First-principles data

SnOsBe (I4mm, No. 107) was studied in HSE06, where its E_form equals -0.08 eV/atom. Within LDA, Ga2Ca3O6 (I4/mmm, No. 139) (at 6 GPa) is found to have a calculated energy band gap of 1.77 eV. Within SCAN+rVV10, PbLi4Sb2 (R-3m, No. 166) (remark: doubtful: the cell isn't fully relaxed) is found to have an E_form of -0.52 eV/atom. Within PBEsol, RuO2 (P42/mnm, No. 136) (-1.5% biaxial strain in the (110) plane) (remark: without LO-TO splitting) is found to have a highest optical phonon frequency at Γ of 752 cm^-1. Experimentally, unstrained RuO2 (rutile, P42/mnm) has a highest zone-centre phonon of 716 cm⁻¹ (single crystal, B2g, highest of Raman-active modes only, Raman scattering). Within HISS+SOC, chalcopyrite CuBSe2 is found to have a calculated Eg^dir of 2.710 eV. Within PBEsol+SOC, Fe5Ir (Cmmm) is found to have a net magnetization of 2.24 μ_B/atom. Within HSE06, Sc2CdGa3 (P3m1) is found to have a mean atomic volume of 18.9 Å3/atom. Within r2SCAN, Ag3SO4F (P-43m, No. 215) (-1% uniaxial strain along [110]) is found to have a strain energy Es of 0.099 meV/atom and an axial stress under uniaxial loading (tensile positive) of -0.218 GPa.